LiPF6 in R-3, electrons
functional: r²SCAN + SOC
Seebeck coefficient at 600 K (doping 1e+18 per cm³): -550 μV/K
Seebeck coefficient at 600 K (doping 1e+19 per cm³): -354 μV/K
Seebeck coefficient at 600 K (doping 1e+20 per cm³): -169 μV/K
Seebeck coefficient at 600 K (doping 1e+21 per cm³): -48 μV/K

Ba2V2O7 (barium divanadate) in P-1, triclinic, electrons in the conduction band
functional: r²SCAN + SOC
remark: The electrons are so heavy that they may hop rather than move in bands, which the calculation assumes
Seebeck coefficient at 600 K (doping 1e+18 per cm³): -797 μV/K
Seebeck coefficient at 600 K (doping 1e+19 per cm³): -598 μV/K
Seebeck coefficient at 600 K (doping 1e+20 per cm³): -400 μV/K
Seebeck coefficient at 600 K (doping 1e+21 per cm³): -202 μV/K

InMo3Se3 in P63/m, hexagonal, electrons in the conduction band
functional: HSE06 + SOC
Seebeck coefficient at 600 K (doping 1e+18 per cm³): 2 μV/K
Seebeck coefficient at 600 K (doping 1e+19 per cm³): 1 μV/K
Seebeck coefficient at 600 K (doping 1e+20 per cm³): -6 μV/K
Seebeck coefficient at 600 K (doping 1e+21 per cm³): -23 μV/K

α-trisilicon tetranitride, mobile holes (h⁺)
functional: HSE06 + SOC
Seebeck coefficient at 600 K (doping 1e+18 per cm³): 700 μV/K
Seebeck coefficient at 600 K (doping 1e+19 per cm³): 502 μV/K
Seebeck coefficient at 600 K (doping 1e+20 per cm³): 302 μV/K
Seebeck coefficient at 600 K (doping 1e+21 per cm³): 90 μV/K

Pb6Se5 in C2/m, electrons
functional: HSE06 + SOC
Seebeck coefficient at 600 K (doping 1e+18 per cm³): -15 μV/K
Seebeck coefficient at 600 K (doping 1e+19 per cm³): -16 μV/K
Seebeck coefficient at 600 K (doping 1e+20 per cm³): -26 μV/K
Seebeck coefficient at 600 K (doping 1e+21 per cm³): -49 μV/K

ScTaIr2Sb2 in Pmn21, electrons
functional: r²SCAN + SOC
remark: The undoped crystal's own electrons and holes change the coefficient by 10 μV/K or more up to 10¹⁹ per cm³ at 900 K, and the second set's often at heavier doping and lower temperature too. Those values hang on the gap, and on giving electrons and holes the same relaxation time. HSE06 gives these bands a gap of 1.12 eV
Seebeck coefficient at 600 K (doping 1e+18 per cm³): -540 μV/K
Seebeck coefficient at 600 K (doping 1e+19 per cm³): -348 μV/K
Seebeck coefficient at 600 K (doping 1e+20 per cm³): -176 μV/K
Seebeck coefficient at 600 K (doping 1e+21 per cm³): -64 μV/K

CaNb2O6 in Pbam, electrons
functional: r²SCAN + SOC
Seebeck coefficient at 600 K (doping 1e+18 per cm³): -591 μV/K
Seebeck coefficient at 600 K (doping 1e+19 per cm³): -394 μV/K
Seebeck coefficient at 600 K (doping 1e+20 per cm³): -205 μV/K
Seebeck coefficient at 600 K (doping 1e+21 per cm³): -68 μV/K

pyrite-type zinc disulfide, mobile holes (h⁺)
functional: r²SCAN + SOC
Seebeck coefficient at 600 K (doping 1e+18 per cm³): 637 μV/K
Seebeck coefficient at 600 K (doping 1e+19 per cm³): 439 μV/K
Seebeck coefficient at 600 K (doping 1e+20 per cm³): 246 μV/K
Seebeck coefficient at 600 K (doping 1e+21 per cm³): 87 μV/K

Ag2S (disilver sulfide) in Cmcm, orthorhombic, electrons in the conduction band
functional: r²SCAN + SOC
Seebeck coefficient at 600 K (doping 1e+18 per cm³): -486 μV/K
Seebeck coefficient at 600 K (doping 1e+19 per cm³): -291 μV/K
Seebeck coefficient at 600 K (doping 1e+20 per cm³): -128 μV/K
Seebeck coefficient at 600 K (doping 1e+21 per cm³): -75 μV/K

AlAs8In7 in F-43m, cubic, mobile holes (h⁺)
functional: HSE06 + SOC
Seebeck coefficient at 600 K (doping 1e+18 per cm³): 560 μV/K
Seebeck coefficient at 600 K (doping 1e+19 per cm³): 367 μV/K
Seebeck coefficient at 600 K (doping 1e+20 per cm³): 187 μV/K
Seebeck coefficient at 600 K (doping 1e+21 per cm³): 73 μV/K

F9Ga2In in P321, trigonal, electrons in the conduction band
functional: HSE06 + SOC
Seebeck coefficient at 600 K (doping 1e+18 per cm³): -498 μV/K
Seebeck coefficient at 600 K (doping 1e+19 per cm³): -303 μV/K
Seebeck coefficient at 600 K (doping 1e+20 per cm³): -127 μV/K

O4Sc4Se3 in Amm2, orthorhombic, electrons in the conduction band
functional: HSE06 + SOC
Seebeck coefficient at 600 K (doping 1e+18 per cm³): -590 μV/K
Seebeck coefficient at 600 K (doping 1e+19 per cm³): -392 μV/K
Seebeck coefficient at 600 K (doping 1e+20 per cm³): -195 μV/K
Seebeck coefficient at 600 K (doping 1e+21 per cm³): -41 μV/K

Ba2SeTe in R-3m, rhombohedral, electrons in the conduction band
functional: r²SCAN + SOC
Seebeck coefficient at 600 K (doping 1e+18 per cm³): -584 μV/K
Seebeck coefficient at 600 K (doping 1e+19 per cm³): -387 μV/K
Seebeck coefficient at 600 K (doping 1e+20 per cm³): -198 μV/K
Seebeck coefficient at 600 K (doping 1e+21 per cm³): -62 μV/K

BO4V in I-4, tetragonal, mobile holes (h⁺)
functional: HSE06 + SOC
Seebeck coefficient at 600 K (doping 1e+18 per cm³): 851 μV/K
Seebeck coefficient at 600 K (doping 1e+19 per cm³): 653 μV/K
Seebeck coefficient at 600 K (doping 1e+20 per cm³): 455 μV/K
Seebeck coefficient at 600 K (doping 1e+21 per cm³): 259 μV/K

xenotime-type holmium(III) arsenate, electrons in the conduction band
functional: r²SCAN + SOC
Seebeck coefficient at 600 K (doping 1e+18 per cm³): -483 μV/K
Seebeck coefficient at 600 K (doping 1e+19 per cm³): -288 μV/K
Seebeck coefficient at 600 K (doping 1e+20 per cm³): -118 μV/K

Ag3PTe4 in Pmn21, electrons
functional: r²SCAN + SOC
remark: The undoped crystal's own electrons and holes change the coefficient by 10 μV/K or more up to 10¹⁸ per cm³ at 300 K, up to 10¹⁹ at 600 K and up to 10²⁰ at 900 K, and the second set's often at heavier doping and lower temperature too. Those values, of which some even have their sign reversed, hang on the gap, and on giving electrons and holes the same relaxation time. r2SCAN usually makes a gap too narrow. HSE06 gives these bands a gap of 0.52 eV
Seebeck coefficient at 600 K (doping 1e+18 per cm³): -34 μV/K
Seebeck coefficient at 600 K (doping 1e+19 per cm³): -178 μV/K
Seebeck coefficient at 600 K (doping 1e+20 per cm³): -195 μV/K
Seebeck coefficient at 600 K (doping 1e+21 per cm³): -76 μV/K